DFT results

CuRb5P2 in R-3m, rhombohedral / r2SCAN+rVV10 / mean Bader charge on rubidium atoms 0.70 e / mean Bader charge on copper atoms -0.20 e / mean Bader charge on phosphorus atoms -1.64 e
Al4Au9Ag2 in P-3m1, trigonal / r2SCAN meta-GGA / free-carrier plasma energy without interband screening 6.57 eV / smallest eigenvalue of the unscreened plasma frequency tensor 5.41 eV / plasmonic FOM (−Re ε/Im ε) at 633 nm 1.7 / solar-weighted absorptance of an optically thick sample 21 % / visible transmittance T_vis at a film thickness of 10 nm 33 % / width of the hyperbolic frequency range 0.00 eV
CrMo4W7 in P1, triclinic / r2SCAN meta-GGA / mean Bader charge on tungsten atoms -0.12 e / mean Bader charge on molybdenum atoms 0.11 e / mean Bader charge on chromium atoms 0.41 e
Fe2CdI8 in C2/m, monoclinic / r2SCAN+U+rVV10 / E_form -0.34 eV atom⁻¹
FrLu3F10 in P3m1 / r2SCAN shifted to the HSE06 gap / E_onset (direct absorption, α = 1/μm) 9.12 eV / calculated onset energy in excess of the band gap Eg 0.22 eV / E_onset (direct absorption, α = 10/μm) 10.55 eV / α at 589 nm (direct transitions only) 0.00 per μm / ideal solar cell efficiency for a 0.5 μm thick absorber with direct absorption only 0.0 %
Co2La3Ge4 in C2/m, monoclinic / r2SCAN meta-GGA / per-atom electron population of the occupied La(5d) states 2.2 / centroid of the occupied La 5d PDOS (EF = 0) -2.43 eV / per-atom electron population of the occupied La(4f) states 0.2 / centroid of the occupied La 4f PDOS (EF = 0) -1.60 eV / per-atom electron population of the occupied Co(3d) states 7.8 / centroid of the occupied Co 3d PDOS (EF = 0) -2.08 eV
InZr2(PO4)3 in R-3c / r2SCAN meta-GGA / Pugh's ductility index (B/G) 2.52 / P-wave velocity VP 7.30 km/s / transverse sound velocity 3.72 km/s / Debye velocity 4.16 km/s / Debye temperature (ΘD) 504 K / theoretical minimum κL 1.4 W/mK
MnHBr4 in P-1 / r2SCAN+U+rVV10 / [1−10]-direction electron mass 1.2 m_0 / effective mass of electrons at an angle of 2° to [11−1] 11 m_0 / effective mass of electrons at an angle of 8° to [111] 28 m_0
CrAg2CaF8 in P2/m, monoclinic / r2SCAN+U / EFG Vzz (Ag) -9.10 ×10²¹ V/m² / ηQ(Ag) 0.40 / EFG Vzz (Ca) 4.69 ×10²¹ V/m² / ηQ(Ca) 0.09 / Ca quadrupolar coupling magnitude 4.62 MHz / highest NQR transition frequency for Ca 0.990 MHz
KAs2Se4 in P-1, triclinic / r2SCAN+rVV10 / electron effective mass for density of states calculations 1.1 m_0 / conduction-band effective DOS at 300 K 2.9e+19 cm^-3 / CB1–CB2 separation 0.28 eV / hole effective mass mh* 0.97 m_0 / hole density-of-states effective mass 1.7 m_0 / valence-band effective DOS at 300 K 5.4e+19 cm^-3
Sn3Pd4MgCa2 in P-4m2, tetragonal / r2SCAN meta-GGA / electronic DOS at the Fermi energy 0.50 per eV per atom
TaCoTlS3 in P21/m, monoclinic / HSE06 hybrid DFT / calculated VBM–CBM gap 0.14 eV